Simulation summary

Within hybrid DFT (HSE06), trigonal SrNb$_2$O$_6$ (No. 162) (-2.4% (0001) biaxial strain) is found to have a mean electron effective mass of 1.33 m_e. Measurements on unstrained CdS (phase not stated) find an electron mass of 0.2 m_e (isotropic). zinc-blende CdS (F-43m) (+3% uniaxial strain along [110], other dimensions held) was studied in DFT-LDA, where its mean electron effective mass equals 0.10 m_e. Zn2Ti2SnO8 (C2/m) was studied in DFT (PBEsol), where its mean electron effective mass equals 0.88 m_e. KLiZn3O4 (Cm) was studied in DFT-LDA, where its mean electron effective mass equals 0.29 m_e. BeGePSb (Cc) was studied in SCAN, where its mean electron effective mass equals 0.30 m_e. Within DFT (PBEsol), monoclinic Ba$_2$GeSe$_4$ (No. 11) (+3% (100) biaxial strain) is found to have a mean electron effective mass of 0.32 m_e. tetragonal KLiMoO$_4$ (No. 82) was studied in DFT (PBEsol) (remark: doubtful), where its mean electron effective mass equals 3.44 m_e. Within DFT (r2SCAN), cubic CrAlF$_6$ (No. 225) (using the MoAlF$_6$ cell parameters) is found to have a mean electron effective mass of 1.54 m_e. Within r2SCAN+D3(BJ), triclinic C$_{22}$H$_{12}$S$_4$ (No. 2) (under 2 GPa pressure) (remark: doubtful: the cell isn't fully relaxed) is found to have a mean electron effective mass of 2.68 m_e. Within DFT (r2SCAN), tetragonal Ba$_2$AsH (No. 129) is found to have a mean electron effective mass of 0.30 m_e. rhombohedral SrGeF (No. 166) was studied in PBEsol+D3, where its mean electron effective mass equals 0.08 m_e. wurtz-stannite MgCu$_2$SiSe$_4$ ([010] axis strained by +1%, remaining dimensions unchanged) was studied in DFT (PBEsol), where its mean electron effective mass equals 0.12 m_e. Measurements on unstrained CaO (phase not stated) find an electron mass of 0.5 m_e (700 K, Hall mobility). rock-salt CaO (Fm-3m) (-1.2% biaxial strain in the (110) plane) was studied in rVV10 (remark: doubtful), where its mean electron effective mass equals 0.57 m_e. Within DFT-LDA, triclinic C$_4$H$_6$Cl$_{10}$Si$_4$ (No. 2) is found to have a mean electron effective mass of 0.97 m_e. Measurements on CuGaS2 (I-42d) find an electron mass of 0.13 m_e (phase-shift-difference). Within DFT (PBEsol), chalcopyrite CuGaS$_2$ is found to have a mean electron effective mass of 0.13 m_e. In the lab, ZnTe (F-43m) shows an electron mass of 0.124 m_e. hexagonal ZnTe (No. 186) was studied in DFT (PBEsol), where its mean electron effective mass equals 0.09 m_e. Within DFT (r2SCAN), monoclinic SnH$_2$F$_2$ (No. 15) (under 4 GPa pressure) (remark: doubtful) is found to have a mean electron effective mass of 0.80 m_e. monoclinic Mg$_2$SbN$_3$ (No. 15) was studied in hybrid DFT (HSE06), where its mean electron effective mass equals 0.24 m_e. tetragonal CsHI$_2$ (No. 140) (uniaxial strain ∥ [100]: -1%) was studied in DFT (r2SCAN), where its mean electron effective mass equals 0.68 m_e. monoclinic C$_5$Cl$_2$BrI$_2$N (No. 14) was studied in rVV10 (remark: doubtful), where its mean electron effective mass equals 0.90 m_e. Within DFT (PBEsol), trigonal Ba$_2$PbTe$_3$ (No. 164) (-2% (0001) biaxial strain) is found to have a mean electron effective mass of 0.43 m_e. trigonal Cd$_3$Be$_5$S$_4$Se$_4$ (No. 156) (under 16 GPa pressure) was studied in hybrid DFT (HSE06), where its mean electron effective mass equals 0.37 m_e. Within HLE16, brannerite-type ZnV$_2$O$_6$ (remark: doubtful) is found to have a mean electron effective mass of 2.14 m_e. Within MGGAC, triclinic C$_{10}$H$_{12}$O$_8$ (No. 2) (under 6 GPa pressure) is found to have a mean electron effective mass of 3.69 m_e.